- indium yttrium selenide InYSe$_2$ in C2/c, #15: r2SCAN E$_{form}$ -1.2 eV atom⁻¹
- rhombohedral Lu$_6$UO$_{12}$: MACE-MPA-0+D3(BJ) (machine-learned potential) E$_{form}$ -3.9 eV atom⁻¹